Ni3P2 (C2/m, no. 12) | r²SCAN | imaginary part of the interband dielectric function at 3 eV: 9.5 | imaginary part of the interband dielectric function at 5 eV: 10
Ga2Ag2Y (I4/mmm, no. 139) | r²SCAN | imaginary part of the interband dielectric function at 3 eV: 8.0 | imaginary part of the interband dielectric function at 5 eV: 11
Ni3MgLa2Sb4 (P-4m2, no. 115) | r²SCAN | imaginary part of the interband dielectric function at 0.5 eV: 43 | imaginary part of the interband dielectric function at 0.75 eV: 26 | imaginary part of the interband dielectric function at 1 eV: 23 | imaginary part of the interband dielectric function at 1.25 eV: 21 | imaginary part of the interband dielectric function at 1.5 eV: 20 | imaginary part of the interband dielectric function at 2 eV: 19
SnAgYSr (F-43m, no. 216) | r²SCAN | imaginary part of the interband dielectric function at 0.5 eV: 26 | imaginary part of the interband dielectric function at 0.75 eV: 16 | imaginary part of the interband dielectric function at 1 eV: 15 | imaginary part of the interband dielectric function at 1.25 eV: 18 | imaginary part of the interband dielectric function at 1.5 eV: 23 | imaginary part of the interband dielectric function at 2 eV: 17
GaPdCaGe2 (I-4m2, no. 119) | r²SCAN | imaginary part of the interband dielectric function at 3 eV: 17 | imaginary part of the interband dielectric function at 5 eV: 9.5
Rh4Ca3Sb4 (Immm, no. 71) | r²SCAN | imaginary part of the interband dielectric function at 3 eV: 9.3 | imaginary part of the interband dielectric function at 5 eV: 6.3
Pd6Sr2As5 (I4/mmm, no. 139) | r²SCAN | imaginary part of the interband dielectric function at 3 eV: 9.0 | imaginary part of the interband dielectric function at 5 eV: 6.1
MgSrGe2 (Pnma, no. 62) | r²SCAN | imaginary part of the interband dielectric function at 3 eV: 19 | imaginary part of the interband dielectric function at 5 eV: 6.9
Sn2PdRh3 (Cmmm, no. 65) | r²SCAN | imaginary part of the interband dielectric function at 0.5 eV: 49 | imaginary part of the interband dielectric function at 0.75 eV: 50 | imaginary part of the interband dielectric function at 1 eV: 34 | imaginary part of the interband dielectric function at 1.25 eV: 26 | imaginary part of the interband dielectric function at 1.5 eV: 29 | imaginary part of the interband dielectric function at 2 eV: 22
Pt3Fr5N3 (P-62m, no. 189) | r2SCAN+rVV10 | imaginary part of the interband dielectric function at 3 eV: 0.85 | imaginary part of the interband dielectric function at 5 eV: 3.9
PdVTa (P4/nmm, no. 129) | r²SCAN | imaginary part of the interband dielectric function at 3 eV: 17 | imaginary part of the interband dielectric function at 5 eV: 9.9
InTaNi2 (P4/mmm, no. 123) | r²SCAN | imaginary part of the interband dielectric function at 0.5 eV: 22 | imaginary part of the interband dielectric function at 0.75 eV: 24 | imaginary part of the interband dielectric function at 1 eV: 21 | imaginary part of the interband dielectric function at 1.25 eV: 21 | imaginary part of the interband dielectric function at 1.5 eV: 16 | imaginary part of the interband dielectric function at 2 eV: 16
Cu4Mg (I4/m, no. 87) | r²SCAN | imaginary part of the interband dielectric function at 0.5 eV: 66 | imaginary part of the interband dielectric function at 0.75 eV: 40 | imaginary part of the interband dielectric function at 1 eV: 13 | imaginary part of the interband dielectric function at 1.25 eV: 6.5 | imaginary part of the interband dielectric function at 1.5 eV: 3.6 | imaginary part of the interband dielectric function at 2 eV: 3.1
PdRh2Nb3 (P4/mmm, no. 123) | r²SCAN | imaginary part of the interband dielectric function at 0.5 eV: 86 | imaginary part of the interband dielectric function at 0.75 eV: 45 | imaginary part of the interband dielectric function at 1 eV: 37 | imaginary part of the interband dielectric function at 1.25 eV: 33 | imaginary part of the interband dielectric function at 1.5 eV: 34 | imaginary part of the interband dielectric function at 2 eV: 31
Ga4Pt4Sc3 (Immm, no. 71) | r²SCAN | imaginary part of the interband dielectric function at 0.5 eV: 94 | imaginary part of the interband dielectric function at 0.75 eV: 64 | imaginary part of the interband dielectric function at 1 eV: 34 | imaginary part of the interband dielectric function at 1.25 eV: 28 | imaginary part of the interband dielectric function at 1.5 eV: 24 | imaginary part of the interband dielectric function at 2 eV: 17
ZnMnY2C (P4/mmm, no. 123) | r²SCAN | imaginary part of the interband dielectric function at 3 eV: 11 | imaginary part of the interband dielectric function at 5 eV: 5.1